Computed values

* wurtzite ZnO [P63mc, No. 186], technetium incorporated on the zinc sublattice, charge +3, spin 1, about C3v symmetry, nucleus: Zn with 4 O at 1.95 to 2.09 Å, 3.45 Å from the atom with the most spin, mean of 3 alike: PBEsol on HSE06 geometries quadrupole coupling constant of ⁶⁷Zn 16.6 MHz, net unpaired spin inside the atomic Voronoi polyhedron 0.011 electrons
* adsorbed Re6 cluster on an α-cristobalite SiO$_2$(101) slab with areal densities of 2.4 nm⁻² for OSi(CH3)3 and 2.4 nm⁻² for OH, lowest form found, unreacted with the surface: HSE06+D3(BJ)//r2SCAN+rVV10 (remark: the same calculation in r2SCAN+rVV10 missed its lab check; may include a change of the surface itself; an atom lies within the surface; rests on an intact structure that is metastable against reacting with the surface) energy released per atom on forming the adsorbed cluster from free gas-phase atoms (positive if exothermic) 3.90 eV, ΔE of fission into supported clusters of size 4 and 2 7.14 eV
* gas-phase formation of RuOClF$_3$ and SiH$_2$ClF from RuOF$_4$ and SiH$_2$Cl$_2$ via ligand exchange: ωB97X-D3(BJ) molar entropy of the transition structure for elementary step 2 of 2 on the singlet PES relative to the separated reactants (298 K, 1 bar) -171.7 J/(mol K), ZPE correction to the TS enthalpy relative to the isolated reactants (singlet surface, step 2 of 2) 2.4 kJ mol⁻¹
* MgZn$_7$Se$_8$ [F-43m, #216], boron in an interstitial position ($\mathrm{B_{i}}$), an ordered alloy, in the growth that favours it most, with chemical potentials relative to the elements of 0 eV for B: r2SCAN with HSE06 band edges (remark: a lower state may be missing; not checked against measurements) energy of formation for net charge +1 with the electron chemical potential at the VBM 2.74 eV, energy of formation for net charge 0 with the electron chemical potential at the VBM 4.39 eV, energy of formation for net charge -1 with the electron chemical potential at the VBM 6.66 eV, formation energy for E$_F$ in the middle of the band gap 3.99 eV